Computed values

Formula	Symmetry	experiment	Functional	Result
KCN	Pmmn	KCN (Fm-3m): formation enthalpy -113 kJ/mol (298 K)	DFT (LDA)	heat of formation -0.3 eV atom⁻¹
Lu3MgN	Pm-3m, No. 221	-	TM	volume 21 Å3/atom